First-principles data

Compound	Symmetry	System	Functional	Remark	Isotropic component of the aluminum-27 hyperfine interaction [MHz]	Axial part b of the aluminum-27 hyperfine interaction (A∥ = A_iso + 2b) [MHz]
α-Al2O3	R-3c	Hf on Al's site next to a vacancy of Al, charge -3, spin 1/2, about C1 symmetry, nucleus: Al with 6 O at 1.83 to 1.99 Å, 2.92 Å from the atom with the most spin	PBEsol on HSE06 geometries	the isotropic part lacks core polarization	41.9	0.54